DFT results

compound, space group, method, volume [Å³ per atom]
YCoCdZn3, R3m, r²SCAN, 16.2
Sr₃Y₂Sb₄, Pnma, r²SCAN, 35.9
Sc2MoN, P21/m, r²SCAN, 16.0
MnPd₄H, P4/mmm, r²SCAN, 12.9
Sc₃GaN₄, Pmn2₁, r²SCAN, 11.5
FeMoO₃, R3̄, r2SCAN+U, 11.1
LaNiB, I41/acd, r²SCAN, 16.9
LiTi₂VN₄, R3̄m, r²SCAN, 9.4
LaZnSiSb, P-4m2, r2SCAN+rVV10, 23.6
Y₂MnBBi, Cmce, r2SCAN+rVV10, 21.2
CoGaAl, R3m, r²SCAN, 14.5
Cu₉Co₈Se₁₆, I4̄2m, GGA-PBEsol, 18.6